DFT results

- zinc-blende GaAs in F-43m, Be on Ga's site next to O on As's site, charge -1, spin 1/2, about Cs symmetry, nucleus: As with 4 Ga at 2.44 to 2.46 Å, 2.46 Å from the atom with the most spin, mean of 2 alike: r²SCAN on HSE06 geometries (remark: this charge is never the stable one) quadrupole coupling eQVzz/h of ⁷⁵As 21.4 MHz, net spin on the atom (in its Voronoi cell) 0.050 electrons